Simulation summary

Within r2SCAN+rVV10, La15Hf12.4Al10.1O62.5 glass (remark: a learned potential made the glass) is found to have an electronic dielectric constant of 3.90 and a static dielectric constant of 21.3.

In29.2Ga10.8O60 glass was studied in r2SCAN+rVV10 (remark: a learned potential made the glass), where its electronic dielectric constant equals 4.28 and its static dielectric constant equals 16.2.

Within r2SCAN+rVV10, amorphous As16Ge15Te69 (remark: a learned potential made the glass) is found to have an electronic dielectric constant of 16.0 and a static dielectric constant of 25.1.

Si21.5Mg13.8Al3.1O61.5 glass was studied in r2SCAN+rVV10 (remark: a learned potential made the glass), where its electronic dielectric constant equals 2.45 and its static dielectric constant equals 6.37.

amorphous B39H35N26 at 1.960 g/cm³ was studied in r2SCAN+rVV10 (remark: a learned potential made the glass), where its electronic dielectric constant equals 4.12 and its static dielectric constant equals 6.39.

Within r2SCAN+rVV10, Pb24.4Ba19.5Bi4.9O51.2 glass (remark: a learned potential made the glass) is found to have an electronic dielectric constant of 4.54 and a static dielectric constant of 16.2.

Ti17.9Bi14.1Nb3.2O64.9 glass was studied in r2SCAN+rVV10 (remark: a learned potential made the glass), where its electronic dielectric constant equals 5.54 and its static dielectric constant equals 37.9.

Within r2SCAN+rVV10, amorphous Si14Ge5Se81 (remark: a learned potential made the glass) is found to have an electronic dielectric constant of 5.98 and a static dielectric constant of 7.37.

Sc17.8Zr10.9Hf7.6O63.7 glass was studied in r2SCAN+rVV10 (remark: a learned potential made the glass), where its electronic dielectric constant equals 4.46 and its static dielectric constant equals 23.3.

amorphous Ta67Ge24Ba9 oxide was studied in r2SCAN+rVV10 (remark: a learned potential made the glass), where its electronic dielectric constant equals 3.86 and its static dielectric constant equals 16.4.

Within r2SCAN+rVV10, In20.5Al9.5W4.6Zn3.4O62 glass (remark: a learned potential made the glass) is found to have an electronic dielectric constant of 3.96 and a static dielectric constant of 16.5.

amorphous Ge33Se67 was studied in r2SCAN+rVV10 (remark: a learned potential made the glass), where its electronic dielectric constant equals 6.32 and its static dielectric constant equals 8.75.